Computed values

Q: What does r²SCAN+SOC give for MnRh2Al3 (P4/mmm, No. 123)?
A: The magnetic moment per atom is 0.41 μ_B/atom.

Task: estimate the EAM (force field) result for ZrNiCuAl (P-6m2, No. 187).
Answer: second-order elastic constant C44 29.29 GPa, ν (Hill average) 0.392, polycrystalline longitudinal sound velocity 4.650 km/s, polycrystalline transverse sound velocity 1.962 km/s and elastic Debye temperature θ_D 264.9 K

Q: What does GGA-PBEsol give for Ga4AlPSb4 (R3m, No. 160) (remark: without LO-TO splitting)?
A: The ω_max(Γ) is 340 cm⁻¹.

Task: estimate the BLYP result for rhombohedral KNbO3 (R3m, No. 160) (+4.5% axial strain in the [11-20] direction).
Answer: ΔE vs. the undeformed cell 6.073 meV per atom and uniaxial stress (+ tensile, − compressive) 3.826 GPa